DFT results

| compound | space group | method | atomic volume [A^3/atom] |
|---|---|---|---|
| RuNiGaMg intermetallic | Pmmm | r²SCAN+rVV10 | 13 |